Calculated properties

* C8H7KO2S (space group #14), F at the O position (F_O), Wyckoff position 4e at (0.1, 0.06, 0.66): r2SCAN+rVV10 with HSE06 band edges (remark: further charges may be stable) unpaired electron number in the q = +1 state 0.00, unpaired electron number in the q = 0 state 1
* V2C (space group P-3m1), neutral C vacancy, C-rich: r²SCAN formation energy E_f 2.94 eV
* Ta2RhTe6 (space group #12): r2SCAN+rVV10 exfoliation energy normalised by in-plane area 30.4 meV/Å², exfoliation energy 124 meV per atom, exfoliation energy relative to a lower-energy bulk stacking 30.7 meV/Å², N(E_F) of the monolayer 0.60 per eV per atom, monolayer work function 5.07 eV
* Ni2ZrSb(0001) slab (space group #194), top layer Zr, then Ni: r²SCAN vacuum work function 2.97 eV
* NiAsO2(001) slab (space group #13), top layer O, then NiAs: r²SCAN outward shift δz of outer O atoms with respect to mid-slab -0.11 Å
* quaternary Heusler CrFeCoGa(110) slab, top layer CrFeCoGa, then CrFeCoGa: r²SCAN outward shift δz of outer Fe atoms with respect to mid-slab 0.00 Å, outward shift δz of outer Co atoms with respect to mid-slab 0.00 Å, outward shift δz of outer Cr atoms with respect to mid-slab -0.01 Å, outward shift δz of outer Ga atoms with respect to mid-slab 0.09 Å
* C20H26CoF8N4O10(001) slab (space group #2), top layer F (out of CFH), then F (out of FH2), half a plane of H and C2O2, from the bulk band edges: r2SCAN+rVV10 valence band maximum below the vacuum level 5.25 eV
* Sr2Mg3Cu2(001) slab (space group #12), top layer half a plane of Mg, then Cu: r²SCAN vacuum work function 3.01 eV
* Sr2YSbO6 (space group #14), Sb-site vacancy (V_Sb): r2SCAN with HSE06 band edges (remark: further charges may be stable) unpaired electron number in the q = +3 state 0.00, unpaired electron number in the q = +2 state 1, unpaired electron number in the q = +1 state 0.00, unpaired electron number in the q = -1 state 0.00, unpaired electron number in the q = -4 state 1, unpaired electron number in the q = -5 state 0.00
* monoclinic HfO2 (space group P21/c), Si on Hf's site: r2SCAN with HSE06 band edges emission bandwidth at 300 K for hole capture by a center of charge -1 0.83 eV
* Cu2O (space group #224), Zn–vacancy defect pair (Zn_Cu–V_Cu): r²SCAN binding energy E_b for Zn_Cu[+1] + V_Cu[-1] → (Zn_Cu-V_Cu)[0] (positive means attraction) 1.30 eV
* La3MnGaS7(11-20) slab (space group #173), top layer La, then LaS2, from the bulk band edges: r²SCAN valence band maximum below the vacuum level 4.00 eV